Calculated properties

Compound	Case	Method	Remark	Result
(110) surface of molybdenum with a 2×1 superstructure of oxygen in threefold hollows at half-monolayer coverage	surface Mo atom (bonded to 2 O and 10 Mo, and to O of the adsorbate; 1.1 Å below the adsorbate-free surface's top heavy atom) beside intact adsorbed RuCpEt(CO)2, adsorbed at a surface density of 0.89 × 10¹⁴ per cm²	r2SCAN ΔSCF on r2SCAN+rVV10 geometries	its lab check passed, but had no case like this	Mo 3d5/2 core-electron binding energy (CEBE) from E_F on a scale anchored to one measured line 228.34 eV; XPS chemical shift of Mo 3d5/2 from the substrate component 0.45 eV; Mo 3d5/2 initial-state shift vs. the substrate line 0.54 eV; core-hole screening contribution to the Mo 3d5/2 BE shift relative to the substrate signal -0.09 eV
pristine aluminum (111) substrate	Mo atom (in Cl4Mo; bonded to 4 Cl, and to 4 Al of the surface) of the adsorbed product of the step MoCl5 → MoCl4* + Cl*, adsorbed at a surface density of 0.91 × 10¹⁴ per cm²	RPBE ΔSCF on r2SCAN+rVV10 geometries	its lab check passed, but had no case like this; its calibration, in a metal, may not carry over; the product may have lower forms; about the mean of a spin-split line; less sure for a transition metal in a compound	Mo 3d5/2 core-electron binding energy (CEBE) from E_F on a scale anchored to one measured line 227.78 eV
clean RuAl(110) slab	Mo atom (in F5Mo; bonded to 5 F, and to Ru of the surface) of reacted MoF6 (split into F5Mo (on Al and Ru) and F (on Al and Ru)), adsorbed at a surface density of 1.00 × 10¹⁴ per cm²	RPBE ΔSCF on r2SCAN+rVV10 geometries	its lab check passed, but had no case like this; its calibration, in a metal, may not carry over; other products may be lower; less sure for a transition metal in a compound	Mo 3d5/2 core-electron binding energy (CEBE) from E_F on a scale anchored to one measured line 229.91 eV
pristine rhodium (111) substrate	Mo atom (in ClMoO2; bonded to 2 O and Cl, and to Rh of the surface) of the adsorbed product of the step MoO2Cl2 → MoO2Cl* + Cl*, adsorbed at a surface density of 1.01 × 10¹⁴ per cm²	PBEsol ΔSCF on r2SCAN+rVV10 geometries	its lab check passed, but had no case like this; its calibration, in a metal, may not carry over; the product may have lower forms; less sure for a transition metal in a compound	Mo 3d5/2 core-electron binding energy (CEBE) from E_F on a scale anchored to one measured line 229.38 eV
bare W(110)	Mo atom (in Cl2Mo; bonded to 2 Cl, and to 4 W of the surface) of reacted MoCl5 (split into Cl2Mo (on W) and 3 × Cl (on W)), coverage 0.88 per nm²	r2SCAN ΔSCF on r2SCAN+rVV10 geometries	its lab check passed, but had no case like this; its calibration, in a metal, may not carry over; other products may be lower; less sure for a transition metal in a compound	Mo 3d5/2 core-electron binding energy (CEBE) from E_F on a scale anchored to one measured line 227.59 eV
clean C54-TiSi2(001)	Mo atom (in ClMoO2; bonded to 2 O and Cl, and to 2 Si and Ti of the surface) of reacted MoO2Cl2 (split into ClMoO2 (on Si and Ti) and Cl (on Ti)), adsorbed at a surface density of 0.64 × 10¹⁴ per cm²	RPBE ΔSCF on r2SCAN+rVV10 geometries	its lab check passed, but had no case like this; the thin slab distorts; the surface is metastable, as it has a lower form; its calibration, in a metal, may not carry over; other products may be lower; less sure for a transition metal in a compound	Mo 3d5/2 core-electron binding energy (CEBE) from E_F on a scale anchored to one measured line 228.51 eV
monoclinic HfO2(010) between Mo(110) electrodes	Mo atom (bonded to 2 O at 2.18 to 2.24 Å and 8 Mo at 2.64 to 3.22 Å; in the electrode's outer plane) in a stack	PBEsol ΔSCF on r2SCAN geometries	atoms' shifts narrowly missed their lab check; one small model of the interface	BE(Mo 3d5/2) from the Fermi level after calibration against a single measured line 228.32 eV; Mo 3d core-level shift relative to the mean binding energy inside the electrode 0.14 eV; initial-state Mo 3d binding-energy shift with respect to the average line position in the electrode interior 0.34 eV; total minus initial-state Mo 3d core-level shift, both referenced to the mean line inside the electrode -0.20 eV
metal-insulator-metal stack (amorphous Al2O3, Mo(110) electrodes, O excess of 6.2 atoms/nm²)	Mo atom (bonded to 2 O at 2.06 to 2.23 Å and 7 Mo at 2.60 to 3.25 Å; 2.9 Å from the defect's centre; in the electrode's outer plane) at a Mo vacancy (0.3 Å outside the electrode's outer plane) in a stack	r2SCAN ΔSCF	atoms' shifts narrowly missed their lab check; one small model of the interface; the stack has a lower, rebuilt form	BE(Mo 3d5/2) from the Fermi level after calibration against a single measured line 228.13 eV; Mo 3d core-electron binding energy (CEBE) minus its mean inside the electrode without the defect 0.06 eV
bare Ru(0001)	Mo atom (bonded to 5 C, and to 4 Ru of the surface) of intact adsorbed Mo(C6H6)2, coverage 0.99 per nm²	RPBE ΔSCF on r2SCAN+rVV10 geometries	its lab check passed, but had no case like this; partly dissociated, with a bond stretched by over 18%; its calibration, in a metal, may not carry over; at best metastable, as a reacted form is lower; less sure for a transition metal in a compound	Mo 3d5/2 core-electron binding energy (CEBE) from E_F on a scale anchored to one measured line 227.78 eV
bare monoclinic HfO2(-111)	Mo atom (in F5Mo; bonded to 5 F, and to 2 O of the surface) of the adsorbed product of the step MoF6 → MoF5* + F*, coverage 0.76 per nm²	HSE06 ΔSCF on r2SCAN+rVV10 geometries	its lab check passed, but had no case like this; its calibration, in a metal, may not carry over; the product may have lower forms; less sure, as electrons probably drifted into a level that the hole pulls down; functionals disagree widely; less sure for a transition metal in a compound	Mo 3d5/2 XPS binding energy referred to the vacuum level of the surface before adsorption and calibrated to a single measured peak 240.22 eV